Computed values

With r2SCAN, we obtain for SrSi<sub>7</sub>P<sub>10</sub> (P1) a root-mean-square displacement of phosphorus atoms along a at 298 K of 0.090 Å, a √⟨u_b²⟩ of P at 298 K of 0.086 Å and an rms vibrational amplitude of phosphorus in the c direction at 298 K of 0.086 Å. Calculations on Ag<sub>2</sub>CdSnSe<sub>2</sub>S<sub>2</sub> (Fmm2) with r2SCAN+rVV10 yield a root-mean-square displacement of silver atoms along a at 298 K of 0.262 Å, a √⟨u_b²⟩ of Ag at 298 K of 0.209 Å, an rms vibrational amplitude of silver in the c direction at 298 K of 0.225 Å, a root-mean-square displacement of cadmium atoms along a at 298 K of 0.148 Å, a √⟨u_b²⟩ of Cd at 298 K of 0.159 Å and an rms vibrational amplitude of cadmium in the c direction at 298 K of 0.176 Å. With r2SCAN+rVV10, we obtain for LaGaSe<sub>2</sub> (Pm) a root-mean-square displacement of lanthanum atoms along a at 298 K of 0.074 Å, a √⟨u_b²⟩ of La at 298 K of 0.076 Å, an rms vibrational amplitude of lanthanum in the c direction at 298 K of 0.082 Å, a root-mean-square displacement of gallium atoms along a at 298 K of 0.128 Å, a √⟨u_b²⟩ of Ga at 298 K of 0.102 Å and an rms vibrational amplitude of gallium in the c direction at 298 K of 0.094 Å. With r2SCAN+rVV10, we obtain for MgGa<sub>2</sub>SnAs<sub>4</sub> (I-42m) an rms vibrational amplitude of magnesium in the c direction at 298 K of 0.110 Å, a u<sub>rms</sub> of Mg perpendicular to c at 298 K of 0.112 Å, an rms vibrational amplitude of gallium in the c direction at 298 K of 0.102 Å, a u<sub>rms</sub> of Ga perpendicular to c at 298 K of 0.101 Å, an rms vibrational amplitude of tin in the c direction at 298 K of 0.090 Å and a u<sub>rms</sub> of Sn perpendicular to c at 298 K of 0.100 Å. With r2SCAN+rVV10, we obtain for ZnIn<sub>2</sub>Se<sub>2</sub>S<sub>2</sub> (P1) a root-mean-square displacement of selenium atoms along a at 298 K of 0.112 Å, a √⟨u_b²⟩ of Se at 298 K of 0.108 Å, an rms vibrational amplitude of selenium in the c direction at 298 K of 0.110 Å, a root-mean-square displacement of sulfur atoms along a at 298 K of 0.110 Å, a √⟨u_b²⟩ of S at 298 K of 0.112 Å and an rms vibrational amplitude of sulfur in the c direction at 298 K of 0.109 Å. Calculations on Pb2Se5 (P1) with r2SCAN+rVV10 yield a root-mean-square displacement of lead atoms along a at 298 K of 0.164 Å, a √⟨u_b²⟩ of Pb at 298 K of 0.137 Å, an rms vibrational amplitude of lead in the c direction at 298 K of 0.136 Å, a root-mean-square displacement of selenium atoms along a at 298 K of 0.117 Å, a √⟨u_b²⟩ of Se at 298 K of 0.132 Å and an rms vibrational amplitude of selenium in the c direction at 298 K of 0.132 Å. With r2SCAN, we obtain for Cu<sub>2</sub>MgSiTeSe<sub>3</sub> (Cm) a root-mean-square displacement of silicon atoms along a at 298 K of 0.094 Å, a √⟨u_b²⟩ of Si at 298 K of 0.096 Å, an rms vibrational amplitude of silicon in the c direction at 298 K of 0.093 Å, a root-mean-square displacement of tellurium atoms along a at 298 K of 0.101 Å, a √⟨u_b²⟩ of Te at 298 K of 0.106 Å and an rms vibrational amplitude of tellurium in the c direction at 298 K of 0.112 Å. Calculations on Ba<sub>10</sub>TiRu<sub>4</sub>O<sub>20</sub> (Fmm2) with r2SCAN yield a root-mean-square displacement of ruthenium atoms along a at 298 K of 0.053 Å, a √⟨u_b²⟩ of Ru at 298 K of 0.061 Å, an rms vibrational amplitude of ruthenium in the c direction at 298 K of 0.053 Å, a root-mean-square displacement of oxygen atoms along a at 298 K of 0.088 Å, a √⟨u_b²⟩ of O at 298 K of 0.090 Å and an rms vibrational amplitude of oxygen in the c direction at 298 K of 0.088 Å. Calculations on potassium metaarsenate (KAsO<sub>3</sub>) (P2<sub>1</sub>2<sub>1</sub>2<sub>1</sub>) with r2SCAN yield a root-mean-square displacement of potassium atoms along a at 298 K of 0.151 Å, a √⟨u_b²⟩ of K at 298 K of 0.154 Å, an rms vibrational amplitude of potassium in the c direction at 298 K of 0.169 Å, a root-mean-square displacement of arsenic atoms along a at 298 K of 0.101 Å, a √⟨u_b²⟩ of As at 298 K of 0.130 Å and an rms vibrational amplitude of arsenic in the c direction at 298 K of 0.121 Å. With r2SCAN, we obtain for NaC2O3N2H3 (P21/m) a root-mean-square displacement of sodium atoms along a at 298 K of 0.138 Å, a √⟨u_b²⟩ of Na at 298 K of 0.139 Å, an rms vibrational amplitude of sodium in the c direction at 298 K of 0.140 Å, a root-mean-square displacement of carbon atoms along a at 298 K of 0.118 Å, a √⟨u_b²⟩ of C at 298 K of 0.171 Å and an rms vibrational amplitude of carbon in the c direction at 298 K of 0.097 Å. With r2SCAN+U, we obtain for SrMo<sub>3</sub>(BO<sub>3</sub>)<sub>4</sub> (P1) a root-mean-square displacement of boron atoms along a at 298 K of 0.071 Å, a √⟨u_b²⟩ of B at 298 K of 0.072 Å, an rms vibrational amplitude of boron in the c direction at 298 K of 0.071 Å, a root-mean-square displacement of oxygen atoms along a at 298 K of 0.086 Å, a √⟨u_b²⟩ of O at 298 K of 0.086 Å and an rms vibrational amplitude of oxygen in the c direction at 298 K of 0.088 Å. Calculations on ZnGa<sub>2</sub>Se<sub>3</sub>S (P1) with r2SCAN yield a root-mean-square displacement of zinc atoms along a at 298 K of 0.109 Å, a √⟨u_b²⟩ of Zn at 298 K of 0.108 Å, an rms vibrational amplitude of zinc in the c direction at 298 K of 0.112 Å, a root-mean-square displacement of gallium atoms along a at 298 K of 0.100 Å, a √⟨u_b²⟩ of Ga at 298 K of 0.101 Å and an rms vibrational amplitude of gallium in the c direction at 298 K of 0.097 Å. Calculations on silver(II) disulfate (AgS<sub>2</sub>O<sub>7</sub>) (P-1) with r2SCAN yield a root-mean-square displacement of oxygen atoms along a at 298 K of 0.159 Å, a √⟨u_b²⟩ of O at 298 K of 0.155 Å and an rms vibrational amplitude of oxygen in the c direction at 298 K of 0.149 Å. With r2SCAN+U, we obtain for Mg2CrWO6 (P1) a root-mean-square displacement of tungsten atoms along a at 298 K of 0.051 Å, a √⟨u_b²⟩ of W at 298 K of 0.051 Å, an rms vibrational amplitude of tungsten in the c direction at 298 K of 0.051 Å, a root-mean-square displacement of oxygen atoms along a at 298 K of 0.068 Å, a √⟨u_b²⟩ of O at 298 K of 0.068 Å and an rms vibrational amplitude of oxygen in the c direction at 298 K of 0.071 Å. With r2SCAN+U, we obtain for NiLaTeO6 (C2) a root-mean-square displacement of lanthanum atoms along a at 298 K of 0.083 Å, a √⟨u_b²⟩ of La at 298 K of 0.088 Å, an rms vibrational amplitude of lanthanum in the c direction at 298 K of 0.065 Å, a root-mean-square displacement of nickel atoms along a at 298 K of 0.065 Å, a √⟨u_b²⟩ of Ni at 298 K of 0.060 Å and an rms vibrational amplitude of nickel in the c direction at 298 K of 0.074 Å. With r2SCAN+U, we obtain for Mg2MnNbO6 (P1) a root-mean-square displacement of niobium atoms along a at 298 K of 0.058 Å, a √⟨u_b²⟩ of Nb at 298 K of 0.056 Å, an rms vibrational amplitude of niobium in the c direction at 298 K of 0.057 Å, a root-mean-square displacement of oxygen atoms along a at 298 K of 0.071 Å, a √⟨u_b²⟩ of O at 298 K of 0.070 Å and an rms vibrational amplitude of oxygen in the c direction at 298 K of 0.072 Å.